| Formula | Symmetry | System | Method | Result |
|---|---|---|---|---|
| NaInCr2O8·2H2O | C2/m | holes | HSE06+SOC | Seebeck coefficient at 600 K (doping 1e+18 per cm³) 791 μV/K; Seebeck coefficient at 600 K (doping 1e+19 per cm³) 593 μV/K; Seebeck coefficient at 600 K (doping 1e+20 per cm³) 395 μV/K; Seebeck coefficient at 600 K (doping 1e+21 per cm³) 206 μV/K |
| inverse spinel MgGa2O4 | Imma | - | DFT (r2SCAN) | rms displacement along one axis at 298 K (Mg) 0.065 Å; rms displacement along one axis at 298 K (Ga) 0.059 Å; rms displacement along one axis at 298 K (O) 0.065 Å |